DFT results

In the lab, Co7 Hf1 (hexagonal) shows a saturation moment per atom of 0.997 μB. At the BLYP level, hexagonal Co7 Hf1 in P-6m2, no. 187 shows a net spin moment of 1.03 μB/atom.